Simulation summary

Task: estimate the DFT (r2SCAN) result for KCo2(PO4)2 [R-3].
Answer: largest atomic magnetic moment 2.78 μ_B, saturation magnetisation μ_0M_s 0.00 T and energetic preference for ferromagnetism over the lowest-lying alternative ordering -6 meV per magnetic atom